Ta substituting for Co at the coincidence interface of Si-terminated CoSi2(111) with N-terminated WC-type TaN(0001), 0.86 nm² of interface per solute atom, surface cell ratio 7:12, relative rotation 10.9°, residual TaN strain -2.2% / -2.2% / r2SCAN (remark: not checked against measurements; an idealized interface, with no sites tried inside the TaN; may depend strongly on the coverage; a lower structure may exist; the clean interface may be only metastable; the conductor would break within itself first; the fracture surfaces are metastable) / free-surface segregation energy from its most stable form, off the lattice sites beside an empty Co site, in bulk CoSi2 (negative if bound) (solute on the TaN fracture surface): -3.58 eV